First-principles data

[DFT (r2SCAN)] GeSi7C8 (Pm, monoclinic): average distance from the Ge site to its 4 nearest neighbors = 1.947 Å
[DFT-PBE] GeSi2 (C2/m, monoclinic): average distance from the Ge site to its 4 nearest neighbors = 2.437 Å